DFT results

r²SCAN gives the recoil ejection of SiCl3 from the surface of Si(111), with one H on each top Si atom, then modified (added HCl: 3.5 per nm²) (kick along the outward normal to the group SiCl3 as a whole, which has 1 Si-Si bond to the surface and whose Si lies 1.10 Å below the highest atom, 1.15 nm² cell at 0 K) a length of its Si-Si bond to the surface (before the kick) of 2.35 Å, a mean Si-Cl bond length within the group (before the kick) of 2.04 Å and a pre-recoil total Bader charge of the fragment of -0.31 e.